{"formula": "Mg on Ga's site with added H near the interface of amorphous SiO2 on amorphous InGaZnO4", "case": "2.7 Å into the amorphous InGaZnO4 from interface 1", "xc": "HISS", "remark": "one site in one model; not checked against measurements", "passivation reaction energy referenced to H2 molecules, with the Fermi level at mid-gap of amorphous InGaZnO4 (negative = exothermic) [eV]": -2.53}